gallium(III) oxide (R-3c, No. 167), corundum-type structure, in tension along [10-10], other stresses relaxed; RPBE (remark: not checked against measurements); engineering strain at the peak of the tensile stress–strain curve: 8.4 %
hafnium carbide (Fm-3m, No. 225), in tension along [100], other stresses relaxed; PBEsol (remark: not checked against measurements; in r2SCAN an instability sets in before the peak); engineering strain at the peak of the tensile stress–strain curve: 20 %
tungsten carbide (P-6m2, No. 187), WC-type structure, in tension along [0001], other stresses relaxed; RPBE (remark: not checked against measurements; in r2SCAN an instability sets in before the peak); engineering strain at the peak of the tensile stress–strain curve: 27.5 %
quicklime (Fm-3m, No. 225), in tension along [100], other stresses relaxed; RPBE (remark: not checked against measurements; in r2SCAN an instability sets in before the peak); engineering strain at the peak of the tensile stress–strain curve: 17.5 %
gallium antimonide (F-43m, No. 216), in tension along [210], other stresses relaxed; PBEsol (remark: not checked against measurements); engineering strain at the peak of the tensile stress–strain curve: 18.9 %
BeSe (F-43m), in tension along [110], other stresses relaxed; RPBE (remark: not checked against measurements); engineering strain at the peak of the tensile stress–strain curve: 25 %
zirconium trialuminide (I4/mmm, No. 139), D023 structure, in tension along [100], other stresses relaxed; RPBE (remark: not checked against measurements; in r2SCAN an instability sets in before the peak); engineering strain at the peak of the tensile stress–strain curve: 20 %
Ni2Al3 (P-3m1, No. 164), D513 structure, in tension along [10-10], other stresses relaxed; PBEsol (remark: not checked against measurements); engineering strain at the peak of the tensile stress–strain curve: 17.5 %
pentamolybdenum trisilicide (I4/mcm, No. 140), W5Si3-type structure, in tension along [100], other stresses relaxed; PBEsol (remark: not checked against measurements); engineering strain at the peak of the tensile stress–strain curve: 17.5 %
rhenium (P6_3/mmc, No. 194), in tension along [0001], other stresses relaxed; PBEsol (remark: not checked against measurements; in r2SCAN the structure is unstable, or nearly so, even before it's strained; earlier instabilities weren't tested); engineering strain at the peak of the tensile stress–strain curve: 20 %